SrSnP (space group P4/nmm) | DFT-PBEsol | density of states N(E) averaged over approximately EF ± 0.2 eV 0.264 states/eV per atom
Ga2AlAs3 (010) surface (space group Imm2), 18.3 Å thick film | vdW-DF-cx | ionization potential (IP) 5.2 eV
InGaAl2N4 (space group Cm) | PBE+D3(BJ) | calculated minimum direct band gap 1.786 eV
Hf4C3N (space group R-3m), Cl replacing C (site 2 of 2), substituted fraction x = 1/12 | DFT (r2SCAN) (remark: doubtful) | energy of substitution 2.1 eV
CaZn2Sb2 (space group P-3m1), S replacing Sb, substituted fraction x = 1/12 | vdW-DF-cx (remark: doubtful: it includes the strain energy of another functional's geometry) | energy of substitution -1.0 eV
Ti2VS4Se2 (space group P3m1), Cl replacing Se (site 2 of 2), substituted fraction x = 1/8 | PBE+D3(BJ) | density of states N(E) averaged over approximately EF ± 0.4 eV 0.416 states/eV per atom | degree of spin polarisation around EF 26.78 % | net spin magnetization integrated over the cell 4.114 Bohr magnetons | maximum spin magnetic moment on a single atom 0.990 Bohr magnetons
cubic cesium iodide | MS2 | calculated energy band gap 4.6 eV [lab value: band gap 6.4 eV (host lattice of activated phosphor)]
PdNi3 (100) surface (space group Pmmn), 8.3 Å thick film | PET-OMat-S (machine-learned potential) | surface energy 1.7 J m⁻²
K2Pb2PSb (space group P3m1), Si replacing P, substituted fraction x = 1/4 | DFT-PBE | unit cell dimension a 4.461 angstrom | c 12.64 angstrom | mean dopant–neighbour distance over the 3 closest atoms 2.831 angstrom | volume change per atom 0.571 %
Cu3BiS3 (space group P212121), Se substituting for S (site 2 of 3), 1 in 12 | revPBE+D3(BJ) | calculated widest band gap in the vicinity of the Fermi level 0.726 eV | calculated ε(lowest unoccupied) − ε(highest occupied) 0.726 eV [lab value: undoped Cu3BiS3 (P212121): optical gap 1.4 eV (direct forbidden Tauc fit, optical absorption)]
HgZnTe2 (11-20) surface (space group R3m), 4.5 Å thick film | DFT-PBE | calculated energy band gap 1.6 eV
rock salt thorium mononitride (space group Fm-3m), S replacing N, substituted fraction x = 1/16 | DFT (r2SCAN) | unit cell dimension a 5.206 angstrom | mean dopant–neighbour distance over the 6 closest atoms 2.739 angstrom | volume change per atom 2.131 %
BaAg2Ga (11-20) surface (space group R-3m), 9.1 Å thick film | optB88-vdW | density of states N(E) averaged over approximately EF ± 0.2 eV 0.722 states/eV per atom
anti-NiAs-type niobium nitride (10-10) surface, 12.8 Å thick film | DFT (LDA) | WF 3.8 eV [lab value: NbN (phase not stated): work function 3.92 eV]
TaNb2MoAl12 (space group Pmmm), Ge replacing Al (site 6 of 6), Ge doping level: 4.17% | DFT-PBEsol | density of states N(E) averaged over approximately EF ± 0.4 eV 0.330 states/eV per atom
HfZrN2 (110) surface (space group P4/mmm), 4.6 Å thick film | DFT (LDA) | WF 2.5 eV
molybdenum phosphide (space group P3m1), neutral P-on-Mo antisite defect, biaxially strained by +2.4% in the (0001) plane, cell of 36 atoms | DFT-PBEsol | average outward movement of the atoms coordinating the defect site 0.027 angstrom | largest displacement of a host atom 0.070 angstrom
lanthanum zirconate (space group Fd-3m) | hybrid DFT (HSE06) | calculated energy band gap 5.6 eV
HgSnNP (space group P3m1), neutral native Sn interstitial, relative to the pure elements, supercell of 36 atoms | DFT-PBEsol (remark: doubtful: it includes the strain energy of another functional's geometry) | defect formation energy -0.5 eV
Pt2GeSi (010) surface (space group Pmc21), 18.1 Å thick film | DFT-PBEsol | density of states N(E) averaged over approximately EF ± 0.2 eV 0.395 states/eV per atom
SnSi2Ge3 (100) surface (space group I-4m2), 6.1-Å-thick slab passivated with hydrogen | HSE06@PBE | ionization potential (IP) 4.9 eV
LaAgO2 (11-20) surface (space group P63/mmc), 9.6 Å thick film | MACE-MPA-0+D3(BJ) (machine-learned potential) | surface energy 1.0 J m⁻²
lanthanum silver oxysulfide (space group P4/nmm), neutral Ag-on-S antisite defect, 32-atom host supercell | DFT-PBEsol | average outward movement of the atoms coordinating the defect site -0.009 angstrom | largest displacement of a host atom 0.103 angstrom
titanium dioxide(B), (100) face, 11.8 Å thick film | DFT-PBE | ionization potential (IP) 7.5 eV [lab value: TiO2 (phase not stated): ionisation energy 7.3 eV]